DFT results

Within PBEsol, a substitutional tantalum impurity at the niobium site (TaNb) in sulvanite copper niobium sulfide in P$\bar{4}$3m, no. 215 (on 1 of 4 sublattice sites) is found to have a unit-cell parameter a of 5.425 Å, an average of the 4 shortest interatomic distances from the doping site of 2.304 Å and a change in cell volume per atom of 0.181 %.